First-principles data

Compound; Symmetry; Functional; Density of states within about 0.4 eV of the Fermi level [states/eV per atom]
La2CoIr3B4C2; C222; BEEF-vdW; 0.570